First-principles data

When monoclinic ordered Ag2GeTe2.5S0.5 (Cm) is calculated with DFT (r2SCAN) (remark: doubtful: the gap is so narrow that the bands may be inverted), the electron effective mass is 0.10 m0.
We ran optB88-vdW on monoclinic ordered Sn0.25Ge0.75S0.5Se1.5 (Pm) and found that its V/N is 23.9 Å3/atom.
When hexagonal ordered Ti0.5Zr0.5B2 (P6/mmm) is calculated with LAK, the computed bandgap energy is 0.00 eV.
When monoclinic ordered In0.25Ga0.75As0.25Sb0.75 (Pm) is calculated with DFT (r2SCAN), the formation enthalpy is -0.24 eV/atom.
Experiment gives unstrained CdS (cubic, F-43m) a density of 4.82 g/cm³. We ran DFT (r2SCAN) on zinc-blende CdS (F-43m) (+1% uniaxial strain parallel to [110]) and found that its calculated density is 4.700 g/cm³, its avg. NN distance rNN is 2.549 Å, its distance from cadmium to the closest atom in its first coordination shell is 2.549 Å, its d_max from Cd to its first coordination shell is 2.551 Å and its average Poisson strain is -0.372 %.
We ran MACE-MPA-0 (machine-learned potential) on monoclinic ZrScRh10 (C2/m) and found that its V/N is 15.0 Å3/atom.
We ran hybrid DFT (HSE06) on LiNbO3-type ZnGeO3 (R3c) (shear strain of +5.4% between the [1-100] and [11-20] directions) and found that its computed bandgap energy is 3.60 eV.
When trigonal HfTiSnO6 (P312) is calculated with hybrid DFT (HSE06), the calculated density is 7.143 g/cm³, the avg. NN distance rNN is 1.987 Å, the cell parameter a is 5.159 Å, the c-axis lattice parameter is 4.449 Å, the Ti–neighbour distance averaged over the 6 closest atoms is 1.960 Å and the Hf–neighbour distance averaged over the 6 closest atoms is 2.066 Å.
When tetragonal Au3GaBi2 (I4/mmm) is calculated with DFT (r2SCAN), the min. optical phonon freq. at Γ (imag. as negative) is -31.92 cm⁻¹.
We ran DFT-PBEsol on Mg5Y3 (I4/mmm) (remark: without LO-TO splitting) and found that its highest Γ-point phonon frequency is 237 cm⁻¹.
We ran Tersoff (force field) on 8H-SiC (P63mc) ((0001) biaxial strain, ε = +0.5%) and found that its E(ε) − E(0) is 0.949 meV per atom and its average in-plane normal stress (+ tensile, − compressive) is 2.986 GPa.
When triclinic OsSi4P4 (P1) (-1.5% uniaxial strain parallel to [010]) is calculated with hybrid DFT (HSE06), the computed bandgap energy is 2.05 eV.
We ran hybrid DFT (HSE06) on rhombohedral BaSrNF (R3m) and found that its computed bandgap energy is 2.83 eV.
When orthorhombic Sn2Pb3Si3 (Cmm2) ((001) biaxial strain, ε = -0.5%) is calculated with TM, the DOS within ~0.2 eV of EF is 0.173 states/eV per atom.
When trigonal SrCuO6I (P312) (+0.75% uniaxial strain parallel to [1-100]) is calculated with DFT-PBEsol (remark: without LO-TO splitting), the highest Γ-point phonon frequency is 679 cm⁻¹.
When tetragonal ThSiO4 (I41/amd) is calculated with hybrid DFT (HSE06), the computed bandgap energy is 6.98 eV.